First-principles data

| Compound | System | Theory | Remark | Result |
|---|---|---|---|---|
| threefold-coordinated C atom with one dangling bond and three Si neighbours, near the interface between SiO2 and the polar (0001) and (000-1) faces of 4H-SiC (model no. 4) | 0.8 Å into the 4H-SiC from interface 2, the C face, (000-1), of 4H-SiC against SiO2, total charge 0, reaction: C• + H2 → C-H + H | LC-ωPBE + transition-state theory with a kT/h prefactor | one path at one site in one model; the same calculation in HSE06 missed its lab check | base-10 logarithm of the zero-point-corrected forward rate in s⁻¹ at 125 °C 6.4; base-10 logarithm of the zero-point-corrected forward rate in s⁻¹ at 400 °C 9.3; decadic logarithm of the ZPVE-corrected rate constant of the reverse reaction in s⁻¹ at 125 °C 4.2; decadic logarithm of the ZPVE-corrected rate constant of the reverse reaction in s⁻¹ at 400 °C 8.0 |
| Si_2O≡Si dangling bond near the interface in Si(001)/SiO2/Hf0.5Zr0.5O2 | 0.5 Å into the Si from interface 4, the lower (001) face of Si against SiO2, total charge 0, reaction: Si• + H2 → Si-H + H | r2SCAN+rVV10 + transition-state theory with a kT/h prefactor | one path at one site in one model; the released atom ends up bonded, not free; the same calculation in HSE06 missed its lab check | base-10 logarithm of the zero-point-corrected forward rate in s⁻¹ at 125 °C 1.1; base-10 logarithm of the zero-point-corrected forward rate in s⁻¹ at 400 °C 6.1; decadic logarithm of the ZPVE-corrected rate constant of the reverse reaction in s⁻¹ at 125 °C -2.4; decadic logarithm of the ZPVE-corrected rate constant of the reverse reaction in s⁻¹ at 400 °C 4.1 |
| a regular Al-O bond near the interface of amorphous Al2O3 on bixbyite In2O3(001) | 0.4 Å into the amorphous Al2O3 from interface 1, total charge 0, reaction: Al-O + H2O → Al-OH + H-O | r2SCAN + transition-state theory with a kT/h prefactor | one path at one site in one model; the bonds that change differ from those named; not checked against measurements | base-10 logarithm of the zero-point-corrected forward rate in s⁻¹ at 125 °C -1.8; base-10 logarithm of the zero-point-corrected forward rate in s⁻¹ at 400 °C 4.5; decadic logarithm of the ZPVE-corrected rate constant of the reverse reaction in s⁻¹ at 125 °C 2.2; decadic logarithm of the ZPVE-corrected rate constant of the reverse reaction in s⁻¹ at 400 °C 6.8 |
| near-interface Si dangling bond (back bonds: 2 Si, 1 O) in Al2O3 on Si(001) | 0.6 Å into the Si from interface 2, the lower (001) face of Si against Al2O3, total charge 0, reaction: Si-H → bare Si + H in a nearby bond | RPBE + transition-state theory with a kT/h prefactor | one path at one site in one model; the same calculation in HSE06 missed its lab check | base-10 logarithm of the zero-point-corrected forward rate in s⁻¹ at 125 °C -18.0; base-10 logarithm of the zero-point-corrected forward rate in s⁻¹ at 400 °C -5.2; decadic logarithm of the ZPVE-corrected rate constant of the reverse reaction in s⁻¹ at 125 °C 7.0; decadic logarithm of the ZPVE-corrected rate constant of the reverse reaction in s⁻¹ at 400 °C 9.6 |
| V_O defect in the interface region of a-HfO2 on a-InGaZn4O7 | 6.7 Å into the amorphous InGaZn4O7 from interface 1, total charge 0, reaction: the O vacancy + H2 → 2 H on its cations | RPBE + transition-state theory with a kT/h prefactor | one path at one site in one model; not checked against measurements | base-10 logarithm of the zero-point-corrected forward rate in s⁻¹ at 125 °C -5.8; base-10 logarithm of the zero-point-corrected forward rate in s⁻¹ at 400 °C 2.1; decadic logarithm of the ZPVE-corrected rate constant of the reverse reaction in s⁻¹ at 125 °C 5.6; decadic logarithm of the ZPVE-corrected rate constant of the reverse reaction in s⁻¹ at 400 °C 8.8 |
| SiO2 layer on Si0.5Ge0.5(001) strained to match silicon in-plane | Si dangling bond (backed by two Si and one Ge, a model of the Pb1 centre) near the interface, 1.0 Å into the Si0.5Ge0.5 from interface 1, total charge +1, reaction: Si-H + H in a bond of the channel → bare Si + H2 | HSE06 + transition-state theory with a kT/h prefactor | one path at one site in one model; the reactants have a lower arrangement; this method missed its lab check | base-10 logarithm of the zero-point-corrected forward rate in s⁻¹ at 125 °C 5.3; base-10 logarithm of the zero-point-corrected forward rate in s⁻¹ at 400 °C 8.7 |
| regular network Ga-O bond near the interface of a-InGa3Zn2O8 with an a-Al2O3 overlayer | 0.9 Å into the amorphous InGa3Zn2O8 from interface 2, total charge 0, reaction: Ga-O + H2 → Ga-H + H-O | r2SCAN + transition-state theory with a kT/h prefactor | one path at one site in one model; not checked against measurements | base-10 logarithm of the zero-point-corrected forward rate in s⁻¹ at 125 °C 0.8; base-10 logarithm of the zero-point-corrected forward rate in s⁻¹ at 400 °C 6.0; decadic logarithm of the ZPVE-corrected rate constant of the reverse reaction in s⁻¹ at 125 °C 10.6; decadic logarithm of the ZPVE-corrected rate constant of the reverse reaction in s⁻¹ at 400 °C 11.8 |
| an O vacancy near the interface of monoclinic HfO2(001) on amorphous SiO2 | 5.9 Å into the monoclinic HfO2 from interface 1, total charge +2, reaction: H in the O vacancy + H on a nearby anion → the vacancy + H2 | HSE06 + transition-state theory with a kT/h prefactor | one path at one site in one model; the reactants have a lower arrangement; not checked against measurements | base-10 logarithm of the zero-point-corrected forward rate in s⁻¹ at 125 °C 1.8; base-10 logarithm of the zero-point-corrected forward rate in s⁻¹ at 400 °C 6.6 |
| non-defect O atom near the interface of a-InGaZnO4 with an a-SiO2 overlayer (interface model 2) | 4.4 Å into the amorphous InGaZnO4 from interface 2, total charge +1, reaction: O-H → H on another O, sought towards the channel's middle | HSE06 + transition-state theory with a kT/h prefactor | one path at one site in one model; not checked against measurements | base-10 logarithm of the zero-point-corrected forward rate in s⁻¹ at 125 °C 2.8; base-10 logarithm of the zero-point-corrected forward rate in s⁻¹ at 400 °C 7.2 |
| regular network Al-O bond near the interface of a-In3GaZn2O8 with an a-Al2O3 overlayer | 0.0 Å into the amorphous Al2O3 from interface 1, total charge 0, reaction: among the atoms of Al-O + HF, a step that breaks Zn-O, Zn-O, O-H, O-Al and Al-O and forms Ga-O, Zn-O, Zn-O, Zn-O, O-H and Al-O | r2SCAN + transition-state theory with a kT/h prefactor | one path at one site in one model; a more direct path may be much lower; may include a change elsewhere in the stack; not checked against measurements | base-10 logarithm of the zero-point-corrected forward rate in s⁻¹ at 125 °C 6.9; base-10 logarithm of the zero-point-corrected forward rate in s⁻¹ at 400 °C 9.6; decadic logarithm of the ZPVE-corrected rate constant of the reverse reaction in s⁻¹ at 125 °C 4.4; decadic logarithm of the ZPVE-corrected rate constant of the reverse reaction in s⁻¹ at 400 °C 8.1 |
| a regular O atom near the interface of amorphous Al2O3 on β-Ga2O3(-201) | 5.4 Å into the amorphous Al2O3 from interface 2, total charge +1, reaction: O-H → H on another O, sought towards the channel's middle | HSE06 + transition-state theory with a kT/h prefactor | one path at one site in one model; the reactants have a lower arrangement; not checked against measurements | base-10 logarithm of the zero-point-corrected forward rate in s⁻¹ at 125 °C 7.5; base-10 logarithm of the zero-point-corrected forward rate in s⁻¹ at 400 °C 9.9 |
| an N dangling bond (backed by two Si) near the interface of Si4O5N2 on Si(001) | 3.7 Å into the amorphous Si4O5N2 from interface 2, total charge 0, reaction: N-H + H′2 → N-H′ + HH′ | HISS + transition-state theory with a kT/h prefactor | one path at one site in one model; not checked against measurements | base-10 logarithm of the zero-point-corrected forward rate in s⁻¹ at 125 °C -31.9; base-10 logarithm of the zero-point-corrected forward rate in s⁻¹ at 400 °C -13.4; decadic logarithm of the ZPVE-corrected rate constant of the reverse reaction in s⁻¹ at 125 °C -29.6; decadic logarithm of the ZPVE-corrected rate constant of the reverse reaction in s⁻¹ at 400 °C -12.0 |
| regular bond between two silicon atoms near the Si(001)/SiO2 interface | 0.2 Å into the amorphous SiO2 from interface 2, total charge 0, reaction: Si-Si + HF → Si-F + H-Si | HISS + transition-state theory with a kT/h prefactor | one path at one site in one model; more than one step, with one saddle converged; not checked against measurements | base-10 logarithm of the zero-point-corrected forward rate in s⁻¹ at 125 °C 0.8; base-10 logarithm of the zero-point-corrected forward rate in s⁻¹ at 400 °C 6.0; decadic logarithm of the ZPVE-corrected rate constant of the reverse reaction in s⁻¹ at 125 °C -15.4; decadic logarithm of the ZPVE-corrected rate constant of the reverse reaction in s⁻¹ at 400 °C -3.6 |
| Si_2O≡Si dangling bond near the interface in Si(001)/SiO2/HfO2 | 0.6 Å into the Si from interface 1, the upper (001) face of Si against SiO2, total charge 0, reaction: Si-H + HCl → Si-Cl + H2 | HISS + transition-state theory with a kT/h prefactor | one path at one site in one model; not checked against measurements | base-10 logarithm of the zero-point-corrected forward rate in s⁻¹ at 125 °C -21.4; base-10 logarithm of the zero-point-corrected forward rate in s⁻¹ at 400 °C -7.1 |
| three-coordinated Si bonded to one Ge, one O and one Si near the interface of HfO2/SiO2 on Si0.75Ge0.25(001) biaxially strained to Si | 0.6 Å into the Si0.75Ge0.25 from interface 1, the upper (001) face of Si0.75Ge0.25 against SiO2, total charge +1, reaction: Si-H + H in a bond of the channel → bare Si + H2 | HSE06 + transition-state theory with a kT/h prefactor | one path at one site in one model; this method missed its lab check | base-10 logarithm of the zero-point-corrected forward rate in s⁻¹ at 125 °C 3.5; base-10 logarithm of the zero-point-corrected forward rate in s⁻¹ at 400 °C 7.5; decadic logarithm of the ZPVE-corrected rate constant of the reverse reaction in s⁻¹ at 125 °C 3.4; decadic logarithm of the ZPVE-corrected rate constant of the reverse reaction in s⁻¹ at 400 °C 7.5 |
| O vacancy near the interface of SiO2 on relaxed Si0.25Ge0.75(001) | 0.1 Å into the Si0.25Ge0.75 from interface 1, total charge 0, reaction: Si-Si + H2 → Si-H + H-Si | r2SCAN + transition-state theory with a kT/h prefactor | one path at one site in one model; the reactants have a lower arrangement; not checked against measurements | base-10 logarithm of the zero-point-corrected forward rate in s⁻¹ at 125 °C -5.1; base-10 logarithm of the zero-point-corrected forward rate in s⁻¹ at 400 °C 2.5 |
| ordinary oxygen site in the vicinity of the interface of amorphous Al2O3 on amorphous InGaZnO4 | 3.2 Å into the amorphous Al2O3 from interface 1, total charge +1, reaction: O-H → H on another O, sought towards the channel's middle | r2SCAN + transition-state theory with a kT/h prefactor | one path at one site in one model; not checked against measurements | base-10 logarithm of the zero-point-corrected forward rate in s⁻¹ at 125 °C 4.2; base-10 logarithm of the zero-point-corrected forward rate in s⁻¹ at 400 °C 8.0 |
| near-interface Ge dangling bond (back bonds: 2 Ge, 1 O) in GeO2 on Ge(001) | 0.9 Å into the Ge from interface 1, total charge 0, reaction: Ge-H → bare Ge + H on a nearby anion | r2SCAN + transition-state theory with a kT/h prefactor | one path at one site in one model; not checked against measurements | base-10 logarithm of the zero-point-corrected forward rate in s⁻¹ at 125 °C 3.8; base-10 logarithm of the zero-point-corrected forward rate in s⁻¹ at 400 °C 7.8 |
| regular Al-O bond near the interface of Al2O3 on GaN(0001) | 1.6 Å into the amorphous Al2O3 from interface 1, the Ga face, (0001), of GaN against Al2O3, total charge 0, reaction: among the atoms of Al-O + H2, a step that breaks Ga-O, O-Al and H-H and forms Ga-H and O-H | HISS + transition-state theory with a kT/h prefactor | one path at one site in one model; a more direct path may be much lower; not checked against measurements | base-10 logarithm of the zero-point-corrected forward rate in s⁻¹ at 125 °C 1.9; base-10 logarithm of the zero-point-corrected forward rate in s⁻¹ at 400 °C 6.6; decadic logarithm of the ZPVE-corrected rate constant of the reverse reaction in s⁻¹ at 125 °C 6.9; decadic logarithm of the ZPVE-corrected rate constant of the reverse reaction in s⁻¹ at 400 °C 9.6 |
| near-interface Ge dangling bond (back bonds: 2 Ge, 1 O) in Al2O3 on Ge(001) | 0.9 Å into the Ge from interface 1, the upper (001) face of Ge against Al2O3, total charge +1, reaction: Ge-H + H in a bond of the channel → bare Ge + H2 | r2SCAN + transition-state theory with a kT/h prefactor | one path at one site in one model; not checked against measurements | base-10 logarithm of the zero-point-corrected forward rate in s⁻¹ at 125 °C 2.7; base-10 logarithm of the zero-point-corrected forward rate in s⁻¹ at 400 °C 7.1 |
| V_O defect in the interface region of a-ZrO2 on a-SiO2 | 5.4 Å into the amorphous SiO2 from interface 1, total charge 0, reaction: Si-Si + H2 → Si-H + H-Si | r2SCAN + transition-state theory with a kT/h prefactor | one path at one site in one model; may include a change elsewhere in the stack; not checked against measurements | base-10 logarithm of the zero-point-corrected forward rate in s⁻¹ at 125 °C -16.6; base-10 logarithm of the zero-point-corrected forward rate in s⁻¹ at 400 °C -4.3; decadic logarithm of the ZPVE-corrected rate constant of the reverse reaction in s⁻¹ at 125 °C -14.2; decadic logarithm of the ZPVE-corrected rate constant of the reverse reaction in s⁻¹ at 400 °C -2.9 |
| an N vacancy near the interface of Al2O3 on Al0.25Ga0.75N(0001) | 4.0 Å into the Al0.25Ga0.75N from interface 1, the Ga face, (0001), of Al0.25Ga0.75N against Al2O3, total charge +2, reaction: H in the N vacancy → the vacancy + H on a nearby anion | r2SCAN + transition-state theory with a kT/h prefactor | one path at one site in one model; not checked against measurements | base-10 logarithm of the zero-point-corrected forward rate in s⁻¹ at 125 °C -15.9; base-10 logarithm of the zero-point-corrected forward rate in s⁻¹ at 400 °C -3.9 |
| Si dangling bond back-bonded to three N atoms near the interface of Si3N4 on the polar faces of GaN | 1.0 Å into the amorphous Si3N4 from interface 2, the N face, (000-1), of GaN against Si3N4, total charge +1, reaction: Si-H + H on an anion → bare Si + H2 | HISS + transition-state theory with a kT/h prefactor | one path at one site in one model; the bonds that change differ from those named; not checked against measurements | base-10 logarithm of the zero-point-corrected forward rate in s⁻¹ at 125 °C -10.9; base-10 logarithm of the zero-point-corrected forward rate in s⁻¹ at 400 °C -1.0; decadic logarithm of the ZPVE-corrected rate constant of the reverse reaction in s⁻¹ at 125 °C 8.4; decadic logarithm of the ZPVE-corrected rate constant of the reverse reaction in s⁻¹ at 400 °C 10.5 |
| a Si dangling bond (backed by two Si and one O) near the interface of HfO2 on Si(001) | 0.6 Å into the Si from interface 2, the lower (001) face of Si against HfO2, total charge 0, reaction: Si-H + H′2 → Si-H′ + HH′ | r2SCAN + transition-state theory with a kT/h prefactor | one path at one site in one model; the reactants have a lower arrangement; the same calculation in HSE06 missed its lab check | base-10 logarithm of the zero-point-corrected forward rate in s⁻¹ at 125 °C -7.5; base-10 logarithm of the zero-point-corrected forward rate in s⁻¹ at 400 °C 1.1 |
| an As dangling bond (backed by two Ga and one Al) near the interface of Al2O3 on As-terminated GaAs(001) | 1.0 Å into the GaAs from interface 2, the lower As-terminated (001) face of GaAs against Al2O3, total charge 0, reaction: As-H → bare As + H in a nearby bond | HISS + transition-state theory with a kT/h prefactor | one path at one site in one model; the bonds that change differ from those named; not checked against measurements | base-10 logarithm of the zero-point-corrected forward rate in s⁻¹ at 125 °C -8.8; base-10 logarithm of the zero-point-corrected forward rate in s⁻¹ at 400 °C 0.3 |
| SiO2 layer on Si0.75Ge0.25(001) strained to match silicon in-plane | Si dangling bond (backed by two Si and one Ge, a model of the Pb1 centre) near the interface, 1.0 Å into the Si0.75Ge0.25 from interface 1, total charge +1, reaction: Si-H + H in a bond of the channel → bare Si + H2 | HSE06 + transition-state theory with a kT/h prefactor | one path at one site in one model; the H2 is bound to the site; the reactants have a lower arrangement; this method missed its lab check | base-10 logarithm of the zero-point-corrected forward rate in s⁻¹ at 125 °C 5.2; base-10 logarithm of the zero-point-corrected forward rate in s⁻¹ at 400 °C 8.6 |
| O vacancy near the interface of SiO2 deposited on the polar faces of Al0.25Ga0.75N | 1.0 Å into the amorphous SiO2 from interface 1, the metal face, (0001), of Al0.25Ga0.75N against SiO2, total charge 0, reaction: the O vacancy + H2 → 2 H on its cations | r2SCAN+rVV10 + transition-state theory with a kT/h prefactor | one path at one site in one model; the reactants have a lower arrangement; not checked against measurements | base-10 logarithm of the zero-point-corrected forward rate in s⁻¹ at 125 °C 8.3; base-10 logarithm of the zero-point-corrected forward rate in s⁻¹ at 400 °C 10.4 |
| V_O defect in the interface region of a-HfO2 on a-In2O3 | 6.5 Å into the amorphous In2O3 from interface 2, total charge +1, reaction: H in the O vacancy → the vacancy + H on a nearby anion | r2SCAN + transition-state theory with a kT/h prefactor | one path at one site in one model; not checked against measurements | base-10 logarithm of the zero-point-corrected forward rate in s⁻¹ at 125 °C -0.5; base-10 logarithm of the zero-point-corrected forward rate in s⁻¹ at 400 °C 5.2; decadic logarithm of the ZPVE-corrected rate constant of the reverse reaction in s⁻¹ at 125 °C -8.5; decadic logarithm of the ZPVE-corrected rate constant of the reverse reaction in s⁻¹ at 400 °C 0.5 |
| trivalent Si center back-bonded to two N atoms and one O atom near the Si(001)/Si2N2O interface | 3.4 Å into the amorphous Si2N2O from interface 2, total charge 0, reaction: Si-H + HF → Si-F + H2 | HSE06 + transition-state theory with a kT/h prefactor | one path at one site in one model; the reactants have a lower arrangement; not checked against measurements | base-10 logarithm of the zero-point-corrected forward rate in s⁻¹ at 125 °C -4.8; base-10 logarithm of the zero-point-corrected forward rate in s⁻¹ at 400 °C 2.7 |
| a regular Si-O bond near the interface of amorphous La2O3 on amorphous SiO2 | 2.7 Å into the amorphous SiO2 from interface 1, total charge 0, reaction: Si-O + H2 → Si-H + H-O | HSE06 + transition-state theory with a kT/h prefactor | one path at one site in one model; may include a change elsewhere in the stack; not checked against measurements | base-10 logarithm of the zero-point-corrected forward rate in s⁻¹ at 125 °C -10.2; base-10 logarithm of the zero-point-corrected forward rate in s⁻¹ at 400 °C -0.5; decadic logarithm of the ZPVE-corrected rate constant of the reverse reaction in s⁻¹ at 125 °C -8.9; decadic logarithm of the ZPVE-corrected rate constant of the reverse reaction in s⁻¹ at 400 °C 0.3 |
| Ga dangling bond back-bonded to three N atoms near the interface of Si3N4 on the polar faces of Al0.25Ga0.75N | 0.6 Å into the Al0.25Ga0.75N from interface 1, the metal face, (0001), of Al0.25Ga0.75N against Si3N4, total charge 0, reaction: among the atoms of Ga• + HF, a step that breaks Al-H and N-H and forms H-H | LC-ωPBE + transition-state theory with a kT/h prefactor | one path at one site in one model; a more direct path may be much lower; a carrier stays in the bands, so the reacting atoms have another charge; not checked against measurements | base-10 logarithm of the zero-point-corrected forward rate in s⁻¹ at 125 °C 1.3; base-10 logarithm of the zero-point-corrected forward rate in s⁻¹ at 400 °C 6.3 |
| an S vacancy near the interface of h-BN on monolayer MoS2 | 1.5 Å into the monolayer MoS2 from interface 1, total charge +1, reaction: H in the S vacancy → the vacancy + H on a nearby anion | HISS + transition-state theory with a kT/h prefactor | one path at one site in one model; may include a change elsewhere in the stack; not checked against measurements | base-10 logarithm of the zero-point-corrected forward rate in s⁻¹ at 125 °C -9.8; base-10 logarithm of the zero-point-corrected forward rate in s⁻¹ at 400 °C -0.3; decadic logarithm of the ZPVE-corrected rate constant of the reverse reaction in s⁻¹ at 125 °C -2.9; decadic logarithm of the ZPVE-corrected rate constant of the reverse reaction in s⁻¹ at 400 °C 3.8 |